## BiSc2SbO8(100) slab (space group Cmmm, #65), 10.0 Å film
LAK results
work function: 7.49 eV

## ordered Hf0.2Ti0.8N(010) slab (space group Immm, #71), 8.6 Å film
r2SCAN results
work function: 2.48 eV